First-principles data

In2Al5Sb7 [R3m] by GGA-PBEsol -> min. optical phonon freq. at Γ (imag. as negative) 23.39 cm⁻¹
CuAu-ordered copper indium disulfide, +3% (110) biaxial strain, out-of-plane dimension fixed by LDA -> min. optical phonon freq. at Γ (imag. as negative) 68.86 cm⁻¹
ScAgSe₂ [P4̄2₁m] by GGA-PBEsol -> min. optical phonon freq. at Γ (imag. as negative) 48.55 cm⁻¹
TaNbWMo [P4mm] by GGA-PBEsol -> min. optical phonon freq. at Γ (imag. as negative) 125.3 cm⁻¹, phonon-limited in-plane resistivity ρ_ab at 300 K 4.286 μΩ-cm, phonon-limited resistivity along the c axis at 300 K 4.514 μΩ-cm, λ 0.245, conduction-electron mean free path at 300 K 17.11 nm
SrInFeF6 [P3m1], on the lattice of BaInFeF6 by r²SCAN -> min. optical phonon freq. at Γ (imag. as negative) -97.06 cm⁻¹
VFe₄AlSi₂ [R3̄m], under biaxial strain of -1.5% in the (101̄0) plane by HISS -> min. optical phonon freq. at Γ (imag. as negative) 243.7 cm⁻¹
Pt₂Ni₄Al₃Ge₃ [I4/mmm] by r²SCAN -> min. optical phonon freq. at Γ (imag. as negative) -63.94 cm⁻¹
CsCdBi [P4/nmm] by r²SCAN -> min. optical phonon freq. at Γ (imag. as negative) 15.83 cm⁻¹
Al₂S₂ClBr [Cm] by rVV10 -> min. optical phonon freq. at Γ (imag. as negative) 52.47 cm⁻¹
Cd₃ZnO₄ [P4̄3m] by vdW-DF3-opt1 -> min. optical phonon freq. at Γ (imag. as negative) 69.78 cm⁻¹
RbMgAgTe₂ [I4̄m2] by LDA -> min. optical phonon freq. at Γ (imag. as negative) 48.37 cm⁻¹
HfSnO₄ [C2/c] by r²SCAN -> min. optical phonon freq. at Γ (imag. as negative) 113.3 cm⁻¹, average ε_∞ 4.531, n_avg (long-wavelength limit, mean over directions) 2.129
RbAgO₂ [Pmmm], at the lattice parameters of KAgO₂ by HSE -> min. optical phonon freq. at Γ (imag. as negative) 85.44 cm⁻¹
L21 TiCo₂Ge, under biaxial strain of -1% in the (110) plane by PET-OMat-S (machine-learned potential) -> min. optical phonon freq. at Γ (imag. as negative) 183.8 cm⁻¹
MgLaScIn [F4̄3m] by SG4 -> min. optical phonon freq. at Γ (imag. as negative) 124.3 cm⁻¹
RhPt2Mg3 [P4/mmm] by GGA-PBEsol -> min. optical phonon freq. at Γ (imag. as negative) 86.89 cm⁻¹
Au3VSe4 [P-43m] by HSE -> min. optical phonon freq. at Γ (imag. as negative) 29.36 cm⁻¹
Ga₃BN₃As [P3m1] by GGA-PBEsol -> min. optical phonon freq. at Γ (imag. as negative) 46.19 cm⁻¹
AgHg2GaTe4 [I-42m], +2.4% biaxial strain in the (001) plane by GGA-PBEsol -> min. optical phonon freq. at Γ (imag. as negative) 25.47 cm⁻¹
B20 PdAl, under biaxial strain of +2% in the (001) plane by MEAM (force field) -> min. optical phonon freq. at Γ (imag. as negative) 84.16 cm⁻¹
WC-type molybdenum mononitride, under +1.5% shear between [11̄00] and [112̄0] by GGA-PBEsol -> min. optical phonon freq. at Γ (imag. as negative) 506.9 cm⁻¹
Pd₅In [P4/mmm] by GGA-PBEsol -> min. optical phonon freq. at Γ (imag. as negative) 89.45 cm⁻¹
Pb₂Ge₂SeTe₃ [R3̄m] by GGA-PBEsol -> min. optical phonon freq. at Γ (imag. as negative) -52.08 cm⁻¹
Sn₇C [Pm], under +5.4% shear between [001] and [010] by r²SCAN -> min. optical phonon freq. at Γ (imag. as negative) 27.05 cm⁻¹